Calculated properties

* monoclinic TiSiSe4 in P2: DFT (PBE) average Se-site bond length (2 nearest neighbors) 2.347 angstrom